{"compound": "SrPbHfTiO₆", "space_group": "I-4, #82", "method": "SevenNet-0 (machine-learned potential)", "remark": "doubtful: the cell and its end members may not have kept one structure", "formation energy referenced to the I4/m phases of Sr₂HfTiO₆ and Pb₂HfTiO₆ [meV per atom]": -1.050}